DFT results

formula & symmetry & functional & result \\
\hline
CoSrTeO5 & C2/c & r²SCAN+U & electron mass (at 9° from [10−1]) 0.47 m_e; electron mass (along b) 0.50 m_e; electron mass (at 3° from [101]) 0.52 m_e \\
SnTiCsBr6 & C2 & r²SCAN+U+rVV10 & electron mass (at 2° from a) 4.5 m_e; electron mass (at 2° from the normal to the ab plane) 18 m_e \\